First-principles data

FeAsS [P21/c], -2% biaxial strain in the (100) plane by PET-MAD-S 1.6 (machine-learned potential) → strain energy 13.94 meV/atom, average in-plane stress (tensile positive) -8.254 GPa
PbGePBr [#31], -1% equibiaxial strain in (010) by rev-vdW-DF2 → strain energy 1.248 meV/atom, average in-plane stress (tensile positive) -0.780 GPa
SnGeSi₂O₈ [#1], +1% equibiaxial strain in (001), other strain components zero by PET-MAD-S 1.6 (machine-learned potential) → strain energy 0.333 meV/atom, average in-plane stress (tensile positive) 0.345 GPa
WGeSi [Cm], +1% biaxial strain in the (001) plane by PET-OMat-S (machine-learned potential) → strain energy 3.575 meV/atom, average in-plane stress (tensile positive) 3.833 GPa
cubic double perovskite Cs₂NaBiI₆, -1.5% equibiaxial strain in (111) by DFT (r2SCAN) → strain energy 1.571 meV/atom, average in-plane stress (tensile positive) -0.349 GPa
In2GaAlO6 [R3], +2.4% biaxial strain in the (0001) plane, other dimensions held by SevenNet-l3i5 (machine-learned potential) → strain energy 18.16 meV/atom, average in-plane stress (tensile positive) 10.21 GPa
WSeTe, atomically thin sheet, isotropic in-plane strain of +4.5% by MACE-MPA-0 (machine-learned potential) → strain energy 59.20 meV/atom, average in-plane stress σ_2D (+ tensile, − compressive) 5.704 N/m
farringtonite Mg3P2O8 [P21/c], +1.5% shear strain between [100] and [010] by PET-MAD-S 1.6 (machine-learned potential) → strain energy 0.256 meV/atom, shear stress 0.558 GPa
Zn2SSe [P3m1], +2% uniaxial strain along [11-20] by SevenNet-0 (machine-learned potential) → strain energy 1.855 meV/atom, uniaxial stress (+ tensile, − compressive) 1.350 GPa
PtSe₂, atomically thin sheet, isotropic in-plane strain of +1.2% by GFN1-xTB (tight binding) → strain energy 2.501 meV/atom, average in-plane stress σ_2D (+ tensile, − compressive) 0.828 N/m
alpha-quartz SiO₂ [#154], -1% equibiaxial strain in (0001) by Vashishta (force field) → strain energy 0.601 meV/atom, average in-plane stress (tensile positive) -0.757 GPa
Al5PAs3Sb [Imm2], +2.4% biaxial strain in the (001) plane by DFT (PBE) → strain energy 8.472 meV/atom, average in-plane stress (tensile positive) 2.300 GPa
Na₃HF₂ [#12], uniaxial [100] strain of +0.8% by DFT (PBE) → strain energy 0.171 meV/atom, uniaxial stress (+ tensile, − compressive) 0.480 GPa
CoAgCuPd [P3m1], +2.4% biaxial strain in the (0001) plane by EAM (force field) → strain energy 8.369 meV/atom, average in-plane stress (tensile positive) 3.383 GPa
LiLa₂RuO₆ [#14], +1.5% equibiaxial strain in (100) by PET-OMat-S (machine-learned potential) (remark: not the ground state) → strain energy 3.097 meV/atom, average in-plane stress (tensile positive) 2.592 GPa
Sc₂Ge₂Te₅ [#164], +1% equibiaxial strain in (112̄0), other strain components zero by rev-vdW-DF2 → strain energy 1.281 meV/atom, average in-plane stress (tensile positive) 0.753 GPa
SiGe5N8 [Pm], +0.8% biaxial strain in the (001) plane by SevenNet-l3i5+D3(BJ) (machine-learned potential) → strain energy 1.541 meV/atom, average in-plane stress (tensile positive) 2.526 GPa
Ti₃SnSe₈, atomically thin sheet, isotropic in-plane strain of -1% by CHGNet 0.3.0 (machine-learned potential) → strain energy 0.507 meV/atom, average in-plane stress σ_2D (+ tensile, − compressive) -0.168 N/m
ordered Mg₀.₅Zn₀.₅O [#156], +0.5% equibiaxial strain in (0001) by DFT (PBE) → strain energy 0.335 meV/atom, average in-plane stress (tensile positive) 0.971 GPa
TiHf₂NbC₄ [#12], -0.8% equibiaxial strain in (100) by PET-OMat-S (machine-learned potential) → strain energy 2.337 meV/atom, average in-plane stress (tensile positive) -4.088 GPa
BaSrRu₂O₆ [#38], -2.4% equibiaxial strain in (001) by MACE-MPA-0 (machine-learned potential) → strain energy 12.35 meV/atom, average in-plane stress (tensile positive) -6.323 GPa
Ti4AlN3 [P63/mmc], -1% biaxial strain in the (0001) plane by WC → strain energy 3.098 meV/atom, average in-plane stress (tensile positive) -4.849 GPa
ordered Sn₀.₃₇₅Ge₀.₃₇₅Si₀.₂₅ [#156], +0.5% equibiaxial strain in (112̄0) by SevenNet-0 (machine-learned potential) → strain energy 0.290 meV/atom, average in-plane stress (tensile positive) 0.339 GPa
B-Ta₂O₅, [001]–[010] shear strain: +6.75% by DFT (PBEsol) → strain energy 22.89 meV/atom, shear stress 8.848 GPa
Co₃Pd₅Ni₂ [#156], uniaxial [112̄0] strain of +1.5% by SevenNet-l3i5 (machine-learned potential) → strain energy 1.398 meV/atom, uniaxial stress (+ tensile, − compressive) 2.131 GPa
MnCoGe [#194], +2% equibiaxial strain in (0001), other strain components zero by PET-OMat-S (machine-learned potential) → strain energy 11.87 meV/atom, average in-plane stress (tensile positive) 7.291 GPa
zinc blende GaAs [#216], uniaxial [111] strain of -1.5% by revPBE → strain energy 1.918 meV/atom, uniaxial stress (+ tensile, − compressive) -1.701 GPa
Ti₂IrNiSi₂ [#11], uniaxial [001] strain of +1.5% by DFT (LDA) (remark: doubtful: it includes the strain energy of another functional's geometry) → strain energy 7.461 meV/atom
Pb₂GaSbO₆ [#123], -1% equibiaxial strain in (100) by DFT (PBEsol) → strain energy 2.478 meV/atom, average in-plane stress (tensile positive) -3.248 GPa
gray As, uniaxial [11̄00] strain of +2.4% by PBE+D3(BJ) → strain energy 4.206 meV/atom, uniaxial stress (+ tensile, − compressive) 2.542 GPa
Fe₃CoB₂ [#42], uniaxial [010] strain of +1.6% by MACE-MPA-0 (machine-learned potential) → strain energy 2.539 meV/atom, uniaxial stress (+ tensile, − compressive) 5.620 GPa
GaAlNP [#25], +2% equibiaxial strain in (001), other strain components zero by r2SCAN+D3(BJ) → strain energy 10.55 meV/atom, average in-plane stress (tensile positive) 5.518 GPa